{"formula": "zinc-blende boron phosphide", "sg": "F-43m", "xc": "r2SCAN+rVV10", "crystallographic density D_x [g cm⁻³]": 2.98, "energy above the convex hull of competing phases [meV per atom]": -305, "cohesive energy of the solid [eV/atom]": 5.42, "measured": "density 2.9 g/cm³ (sphalerite, low-temperature form), cohesive energy 229 kcal/mol, or 4.97 eV per atom (four-coordinate structure)"}
{"formula": "tetragonal cadmium chloride (CdCl2)", "sg": "I4_1/amd", "xc": "r2SCAN+D4", "crystallographic density D_x [g cm⁻³]": 3.88, "energy above the convex hull of competing phases [meV per atom]": 46, "measured": "CdCl2 (R-3m): density 4.05 g/cm³ (given as relative density)"}
{"formula": "rhombohedral KInO2", "sg": "R-3m", "xc": "r²SCAN", "crystallographic density D_x [g cm⁻³]": 5.33, "energy above the convex hull of competing phases [meV per atom]": -118}
{"formula": "orthorhombic CsZnInF6", "sg": "Imma", "xc": "r²SCAN", "crystallographic density D_x [g cm⁻³]": 4.57, "energy above the convex hull of competing phases [meV per atom]": -8, "cohesive energy of the solid [eV/atom]": 3.93}
{"formula": "trigonal ScZr2W6", "sg": "P-3m1", "xc": "GGA-PBE", "crystallographic density D_x [g cm⁻³]": 13.16, "energy above the convex hull of competing phases [meV per atom]": 16, "cohesive energy of the solid [eV/atom]": 7.51, "total density of states (TDOS) at E_F [per eV per atom]": 0.74}
{"formula": "cubic Na2Pb2S3", "sg": "I2_13", "xc": "r²SCAN", "crystallographic density D_x [g cm⁻³]": 5.33, "cohesive energy of the solid [eV/atom]": 3.29}
{"formula": "tetragonal HfSiAs", "sg": "P4/nmm", "xc": "r²SCAN", "crystallographic density D_x [g cm⁻³]": 8.82, "energy above the convex hull of competing phases [meV per atom]": 21, "cohesive energy of the solid [eV/atom]": 5.38, "total density of states (TDOS) at E_F [per eV per atom]": 0.30}
{"formula": "orthorhombic CsCu2Cl3", "sg": "Cmcm", "xc": "r²SCAN", "crystallographic density D_x [g cm⁻³]": 3.83, "energy above the convex hull of competing phases [meV per atom]": 33, "cohesive energy of the solid [eV/atom]": 3.22}
{"formula": "orthorhombic Fe3CdAlB3", "sg": "Cmcm", "xc": "r²SCAN", "crystallographic density D_x [g cm⁻³]": 6.97, "energy above the convex hull of competing phases [meV per atom]": 64, "cohesive energy of the solid [eV/atom]": 4.85, "total density of states (TDOS) at E_F [per eV per atom]": 0.19}
{"formula": "cubic zinc aluminum selenide (ZnAl2Se4)", "sg": "Fd-3m", "xc": "r2SCAN+rVV10", "crystallographic density D_x [g cm⁻³]": 4.92, "energy above the convex hull of competing phases [meV per atom]": 25, "cohesive energy of the solid [eV/atom]": 3.81, "measured": "density 4.84 g/cm³ (spinel, metastable high-pressure phase, X-ray density)"}
{"formula": "Li2BaLaGe3", "sg": "Cmcm", "xc": "GGA-PBE", "crystallographic density D_x [g cm⁻³]": 4.99, "cohesive energy of the solid [eV/atom]": 3.53, "total density of states (TDOS) at E_F [per eV per atom]": 0.30}
{"formula": "alpha-BaSn(PO4)2", "xc": "r²SCAN", "crystallographic density D_x [g cm⁻³]": 4.34, "energy above the convex hull of competing phases [meV per atom]": -44, "cohesive energy of the solid [eV/atom]": 5.49, "measured": "density 4.369 g/cm³ (single crystal, 298 K, X-ray density, single-crystal X-ray diffraction)"}
{"formula": "tetragonal KSrAl5Ge", "sg": "P4/nmm", "xc": "r2SCAN+rVV10", "crystallographic density D_x [g cm⁻³]": 2.98, "energy above the convex hull of competing phases [meV per atom]": 14, "cohesive energy of the solid [eV/atom]": 3.46, "total density of states (TDOS) at E_F [per eV per atom]": 0.26}
{"formula": "orthorhombic uranyl bromide (UO2Br2)", "sg": "Pmna", "xc": "r2SCAN+rVV10", "crystallographic density D_x [g cm⁻³]": 5.67, "energy above the convex hull of competing phases [meV per atom]": 53, "cohesive energy of the solid [eV/atom]": 5.25}
{"formula": "rock-salt yttrium monoxide", "xc": "GGA-PBE", "crystallographic density D_x [g cm⁻³]": 6.21, "cohesive energy of the solid [eV/atom]": 6.43, "total density of states (TDOS) at E_F [per eV per atom]": 0.41}
{"formula": "orthorhombic Th3CN2", "sg": "Immm", "xc": "r²SCAN", "crystallographic density D_x [g cm⁻³]": 11.31, "cohesive energy of the solid [eV/atom]": 7.15, "total density of states (TDOS) at E_F [per eV per atom]": 0.376}
{"formula": "monoclinic Mg4PdO6", "sg": "C2/m", "xc": "r²SCAN", "crystallographic density D_x [g cm⁻³]": 4.41, "energy above the convex hull of competing phases [meV per atom]": 20, "cohesive energy of the solid [eV/atom]": 4.86}
{"formula": "orthorhombic ThAl4", "sg": "Imma", "xc": "BEEF-vdW", "crystallographic density D_x [g cm⁻³]": 5.53, "total density of states (TDOS) at E_F [per eV per atom]": 0.61}
{"formula": "tetragonal LaIrZnSnSi", "sg": "P4/nmm", "xc": "r²SCAN", "crystallographic density D_x [g cm⁻³]": 8.77, "cohesive energy of the solid [eV/atom]": 4.88, "total density of states (TDOS) at E_F [per eV per atom]": 0.339}
{"formula": "D022-TiGa3", "xc": "r²SCAN", "crystallographic density D_x [g cm⁻³]": 6.91, "energy above the convex hull of competing phases [meV per atom]": -35, "cohesive energy of the solid [eV/atom]": 3.70, "total density of states (TDOS) at E_F [per eV per atom]": 0.33}
{"formula": "tetragonal RbLiWO4", "sg": "I-4", "xc": "r²SCAN", "crystallographic density D_x [g cm⁻³]": 4.33, "energy above the convex hull of competing phases [meV per atom]": -12, "cohesive energy of the solid [eV/atom]": 5.50}
{"formula": "tetragonal Hf2Tl", "sg": "P4/nmm", "xc": "r2SCAN+rVV10", "crystallographic density D_x [g cm⁻³]": 13.47, "cohesive energy of the solid [eV/atom]": 5.15, "total density of states (TDOS) at E_F [per eV per atom]": 0.86}
{"formula": "PbZr3Si4O16", "sg": "Cm", "xc": "r2SCAN+rVV10", "crystallographic density D_x [g cm⁻³]": 5.32, "energy above the convex hull of competing phases [meV per atom]": 24, "cohesive energy of the solid [eV/atom]": 6.67}
{"formula": "orthorhombic KLiO", "sg": "Cmce", "xc": "r²SCAN", "crystallographic density D_x [g cm⁻³]": 2.16, "energy above the convex hull of competing phases [meV per atom]": 204, "cohesive energy of the solid [eV/atom]": 3.13}
{"formula": "orthorhombic Li3NpO5", "sg": "Cmcm", "xc": "r2SCAN+rVV10", "crystallographic density D_x [g cm⁻³]": 5.11, "cohesive energy of the solid [eV/atom]": 5.12}
{"formula": "rhombohedral SrAlGeH", "sg": "R-3m", "xc": "r2SCAN+rVV10", "crystallographic density D_x [g cm⁻³]": 3.80, "energy above the convex hull of competing phases [meV per atom]": 86, "cohesive energy of the solid [eV/atom]": 3.56}
{"formula": "ThNiSn", "sg": "F-43m", "xc": "r2SCAN+rVV10", "crystallographic density D_x [g cm⁻³]": 9.74, "energy above the convex hull of competing phases [meV per atom]": -93, "cohesive energy of the solid [eV/atom]": 5.67}
{"formula": "orthorhombic Na2GeS3", "sg": "Cmc2_1", "xc": "r2SCAN+rVV10", "crystallographic density D_x [g cm⁻³]": 2.42, "energy above the convex hull of competing phases [meV per atom]": 32, "cohesive energy of the solid [eV/atom]": 3.56, "measured": "Na2GeS3 (monoclinic, P21/c): density 2.51 g/cm³"}
{"formula": "beta-tantalum oxynitride", "sg": "P2_1/c", "xc": "r²SCAN", "crystallographic density D_x [g cm⁻³]": 10.95, "energy above the convex hull of competing phases [meV per atom]": -53, "cohesive energy of the solid [eV/atom]": 7.37}
{"formula": "trigonal BaAlSiH", "sg": "P3m1", "xc": "r²SCAN", "crystallographic density D_x [g cm⁻³]": 3.78, "energy above the convex hull of competing phases [meV per atom]": -75, "cohesive energy of the solid [eV/atom]": 3.70}
{"formula": "trigonal Ti2Cd2O", "sg": "P-3m1", "xc": "r²SCAN", "crystallographic density D_x [g cm⁻³]": 7.26, "energy above the convex hull of competing phases [meV per atom]": 88, "cohesive energy of the solid [eV/atom]": 3.97, "total density of states (TDOS) at E_F [per eV per atom]": 0.33}
{"formula": "tetragonal V3Zn2Ga7", "sg": "P4/mmm", "xc": "r²SCAN", "crystallographic density D_x [g cm⁻³]": 7.52, "energy above the convex hull of competing phases [meV per atom]": 45, "cohesive energy of the solid [eV/atom]": 3.25, "total density of states (TDOS) at E_F [per eV per atom]": 0.27}